With DFT-PBEsol, we obtain for P2Pt [No. 15] (remark: without LO-TO splitting) a highest zone-center phonon frequency of 483 cm-1.